DFT results

| Crystal | Symmetry | Theory | Result |
|---|---|---|---|
| BaSc<sub>2</sub>Te<sub>4</sub> | Pnma | the study of doping limits (r2SCAN+rVV10, against HSE06's band edges) | p-type doping limit above the valence-band top -0.81 eV; n-type doping limit below the conduction-band bottom -0.58 eV |
| TlAgTe | Pnma | r2SCAN+rVV10 | net magnetic moment 0.0 μB/atom |